Computed values

| Formula | Space group | Case | Theory | Magnetic moment [μB per atom] |
|---|---|---|---|---|
| Fe5Co2Ni | R3m, No. 160 | +3.6% (0001) biaxial strain, out-of-plane dimension fixed | r2SCAN | 2.4 |
| Tl2CuNiCl6 | P-3m1, No. 164 | - | r²SCAN+rVV10 | 0.3 |